Simulation summary

trigonal MnHfN2 (space group P3m1) | DFT-PBEsol (remark: without LO-TO splitting) | top zone-centre optical mode: 713 cm^-1